First-principles data

| Formula | Symmetry | Method | Result |
|---|---|---|---|
| triclinic TaMo₄ | P-1 | hybrid DFT (HSE06) | DOS within ~0.4 eV of EF 0.379 states/eV per atom |
| tetragonal MgZrZn | P4/nmm | AM05 | DOS within ~0.4 eV of EF 0.588 states/eV per atom |
| tetragonal Zr₈CuAgGa₂ | P422 | HISS | DOS within ~0.4 eV of EF 0.691 states/eV per atom |
| Nb8TeS3 | I4mm | r²SCAN+rVV10+SOC | DOS within ~0.4 eV of EF 0.581 states/eV per atom; mixing energy relative to Nb₂Te and Nb₂S in the P4/nmm structure 6.682 meV atom⁻¹ |